DFT results

[r2SCAN+rVV10] orthorhombic Si2BC2P (No. 36): modulus of elasticity in shear = 190 GPa, Young modulus = 435 GPa
[HSE06] orthorhombic SnO2 (No. 61): total magnetic moment per atom = 0.00 μB per atom
[r2SCAN] K2Hf9N12 (C2/m): modulus of elasticity in shear = 73 GPa, Young modulus = 185 GPa
[HSE06] rhombohedral Sr3GeN3 (No. 148): calculated minimum direct band gap = 1.17 eV
[r2SCAN+rVV10] La4ThSe4S4 (I-4): calculated minimum direct band gap = 1.84 eV
[r2SCAN] cubic PtInPb (No. 216): total magnetic moment per atom = 0.00 μB per atom
[HSE06] La8FeGa3V4O24 (P-1): total magnetic moment per atom = 0.07 μB per atom
[r2SCAN+D4] WOS (R3m): density = 8.89 g/cm³, ΔE vs. competing phases = 131 meV atom⁻¹